Simulation summary

Crystal & Symmetry & Theory & Formation enthalpy [eV per atom] \\
\hline
AlGa3In2As6 & P1 & r2SCAN+rVV10 & -0.43 \\
TlNb3O8 & Cmm2 & r²SCAN & -2.64 \\
Li2SiTeO6 & R3 & r2SCAN+rVV10 & -2.10 \\
Ti15BaC12O6 & C2/m & r²SCAN & -1.52 \\